| Formula | Space group | Method | Remark | Result | experimental value |
|---|---|---|---|---|---|
| CsWBr6 | R-3 | r²SCAN+rVV10 | - | formation energy -1.0 eV/atom | - |
| tetragonal Na5O3Rb | P4/nmm, tetragonal | HSE06 hybrid DFT | - | calculated least direct gap 3.16 eV | - |
| triclinic AgNaP2S6 | P1, triclinic | HSE06 hybrid DFT | - | calculated least direct gap 3.40 eV | - |
| monoclinic Cl6Mn2Ni | C2/m, monoclinic | DFT (PBE) | - | largest atomic moment 4.25 μB; magnetisation 0.00 T | - |
| Sr3Lu2O5Cl2 | I4/mmm | DD-r²SCANH with spin-orbit coupling | - | excess of the least direct gap over the band gap by DD-r2SCANH 0.00 eV | - |
| NbCoGe | Pnma | DFT (PBE) | - | magnetic moment 0.0 μB/atom | - |
| Ni2In-type BaF2 | - | r²SCAN+rVV10 | - | magnetic moment 0.0 μB/atom | - |
| triclinic BiNiO6Re | P-1, triclinic | r²SCAN+U | - | density 6.63 g/cm³ | - |
| La2MgSb2 | P4/mbm | r2SCAN meta-GGA | - | density 5.92 g/cm³; energy above competing phases 124 meV/atom; cohesive energy 4.04 eV/atom; states at Fermi level 0.14 per eV per atom | - |
| tetragonal GeHg2Se4 | I-4, tetragonal | GW (G0W0 from r²SCAN) | - | calculated band gap 1.4 eV | band gap = 1.17 eV (low-temperature tetragonal) |
| YBiO2I2 | P4mm | HSE06 hybrid DFT | - | calculated least direct gap 3.11 eV | - |
| tetragonal BeO5Sm2Sr | I4/mcm, tetragonal | r2SCAN meta-GGA | 4f moments left out | magnetic moment 0.0 μB/atom | - |
| cubic LiPdPtZn | F-43m, cubic | r2SCAN meta-GGA | - | volume 13 Å³/atom | - |
| cubic AgCs2F6Fe | Fm-3m, cubic | DFT (PBE) | - | formation energy -2.2 eV/atom | - |
| orthorhombic C4MnNaSb | Cmcm, orthorhombic | r²SCAN+rVV10 | - | volume 16 Å³/atom | - |
| OsPS | P21/c | DFT (PBE) | - | volume 15 Å³/atom | - |
| monoclinic AgF6Ti | C2, monoclinic | r²SCAN+U | - | formation energy -2.7 eV/atom | - |
| tetragonal CeHSc2Si2 | I4/mmm, tetragonal | r2SCAN meta-GGA | - | formation energy -0.7 eV/atom | - |
| trigonal AlO8RbS2 | P-3m1, trigonal | r2SCAN meta-GGA | - | density 2.93 g/cm³; energy above competing phases 36 meV/atom; cohesive energy 4.75 eV/atom | - |
| rhombohedral Ba4Fe3NbO12 | R-3m, rhombohedral | r²SCAN+U | - | magnetic moment 0.0 μB/atom | - |
| trigonal CeLi2N2 | P-3m1, trigonal | DFT (PBE) | - | formation energy -1.0 eV/atom | - |
| monoclinic MnNa2O6Te | P21/c, monoclinic | DFT (PBE) | - | formation energy -1.4 eV/atom | - |
| triclinic Mn2(PO4)(OH)·5H2O | P1, triclinic | r²SCAN+U+rVV10 | - | formation energy -1.4 eV/atom | - |
| tetragonal N5Ti4V | I4/mmm, tetragonal | r2SCAN meta-GGA | - | calculated band gap 0.0 eV | - |